{"formula": "rhombohedral K2Zr(BO3)2", "sg": "R-3m", "case": "at 600 K", "xc": "DFT (r2SCAN)", "lattice thermal conductivity (k_L) [W m-1 K-1]": 2.0, "isotopically pure lattice thermal conductivity [W m-1 K-1]": 2.0, "κ_lat (grain size 100 nm) [W m-1 K-1]": 1.9, "phonon thermal diffusivity [mm²/s]": 0.73, "C_V/V [MJ/(m³ K)]": 2.79, "heat-capacity-weighted relative anharmonic linewidth (% of phonon frequency)": 6.7}
{"formula": "monoclinic Sr3ZnCoO6", "sg": "C2/c", "case": "at 600 K", "xc": "r2SCAN+U", "κ_L,a [W m-1 K-1]": 2.4, "b-axis lattice thermal conductivity [W m-1 K-1]": 1.9, "LTC along the c-axis [W m-1 K-1]": 2.1}